DFT results

Formula  System  Functional  Remark  Result
bare GaN(10-10)  band of the symmetric C-H stretch of CH3 bonded to Si (the higher in wavenumber of 2 such; 2 modes per cell) at the reacting site after the step SiMe3(NMe2) → SiMe3* + NMe2*, 1.0 nm² cell  PBEsol  the product may have lower forms  harmonic freq. (intensity-weighted avg.) 2937 1/cm
the aqueous cleavage of the Si-O bond of Si(OH)2-O in the ring Si(OH)2O(SiH2O) (a cluster model of strained SiO2) by HF with H3PO4  3 further explicit waters, etchant at 1 mol/L, its parts already together, associative path  ωB97M-V/SMD//B3LYP-D4  this method missed its lab check  reactant-complex free energy at 25 °C, referenced to the free reactants 16.1 kJ/mol; relative Gibbs energy of TS1 (Si-F bond forming and H transfer, 25 °C, separated reactants taken as zero) 22.3 kJ/mol; ΔG of the adduct intermediate with respect to the separate reactants at 25 °C -17.9 kJ/mol; ΔG$_{PC}$ relative to isolated reactants (T = 25 °C) -96.3 kJ/mol
non-crystalline Ga-Zn oxide of metal composition Ga:Zn = 1:1  Ga atom (bonded to 4 O at 1.81 to 1.90 Å), non-defective cell, melt-quench realization 7  r2SCAN  such values missed their lab check; a learned potential made the glass  ⁷¹Ga QCC (C_Q) 22.0 MHz; η (EFG) 0.33
clean RuAl(110)  ordered monolayer of the carboxylic acid C5H10O2 (R-COOH → RCOO* + ½ H2, R = butyl), molecular coverage 5.32 nm⁻², 2 per periodic cell  rev-vdW-DF2  not checked against measurements; r2SCAN+rVV10's magnetism here may be an artefact  reaction energy per molecule relative to the uncoated surface and gas-phase molecules (negative = favorable) -1.58 eV; area-normalized reaction energy with respect to the uncoated substrate and the vapor (negative values favorable) -8.4 eV/nm²; bare-surface work function Φ$_0$ 4.95 eV
reaction AlH3(N(CH3)3)* → AlH3* + N(CH3)3* on Ru(0001) precovered with 2.5 acac per nm²  1.59 nm² cell, acac: acetylacetonate  harmonic transition-state theory on rev-vdW-DF2  this method missed its lab check on clean surfaces' barriers; the barrier may be too high, as the path starts above the reactants' lowest state; only an estimate, as no saddle converged; may be too fast, as any rise to the separated fragments isn't counted  200 °C forward rate constant, log10(k/s⁻¹) -7.5; 300 °C forward rate constant, log10(k/s⁻¹) -3.7; 400 °C forward rate constant, log10(k/s⁻¹) -1.1; log₁₀ of the reaction probability per gas-surface collision at 300 °C, without blocking by the layer 0.0
amorphous In-Zn oxide (In:Zn = 1:5)  Zn atom (bonded to 4 O at 1.94 to 2.03 Å), defect-free, quenched sample 3  r2SCAN  such values missed their lab check; a learned potential made the glass  ⁶⁷Zn quadrupole coupling C_Q (eQV_zz/h) 10.6 MHz; η (EFG) 0.68
hydroxylated monoclinic HfO$_2$($\bar{1}$11) surface (2.3 terminal OH/nm², 2.3 bridging OH/nm²)  Cl atom (in Cl5W; bonded to W; Cl-W 2.32 Å; one of 2 alike) of reacted WCl6 (split into Cl5W (on Hf and O) and Cl (on Hf)), 0.76 nm⁻² coverage  r2SCAN on r2SCAN+rVV10 geometries  other products may be lower; less sure, as electrons probably drifted into a level that the hole pulls down  Bader charge on Cl in the core-hole state, including the charge of the hole 0.10 e; core-hole-induced increase in the adsorbate's Bader electron count (overestimates CT) 0.28
monoclinic gallia  Li$_{\mathrm{i}}$-Be$_{\mathrm{Ga}}$ pair, charge +1, spin 1/2, on the Ga site with 4 O at a mean 1.84 Å, about Cs symmetry, nucleus: O with 4 Ga at 1.89 to 2.11 Å, 2.63 Å from the atom with the most spin, mean of 2 alike  HSE06  -  smallest-magnitude principal value of the ¹⁷O hyperfine tensor 0.73 MHz; principal component of A(¹⁷O) with the second-largest magnitude 0.96 MHz; largest-magnitude principal value of the ¹⁷O hyperfine tensor -23.5 MHz; core spin-polarisation contribution to A$_{iso}$(¹⁷O) 6.49 MHz